compound	space group	case	method	remark	result
HfO2 in the tetragonal P42/nmc structure with Al replacing 6.25% of the cations and H replacing 3.12% of the anions	-	fully relaxed, single Hf30Al2O62H2 SQS	r2SCAN+rVV10	the tetragonal cell is distorted, and is tetragonal only on average	volumetric mass density 10.149 g/cm3
a-Mo30Si45C25	-	melt-quench model	DFT (PBEsol)	some light atoms bonded to each other; a learned potential made the glass	density d 5.70 g/cm3
rhodium (Rh)	Fm-3m	random substitution of rhodium by hafnium, 2.9 defects per 100 lattice sites	DFT (PBEsol)	-	crystallographic density D_x 12.8 g/cm3; relative volume difference from the pristine crystal with the same number of sites (uncertain by 0.5 percentage points or more) 1.2 %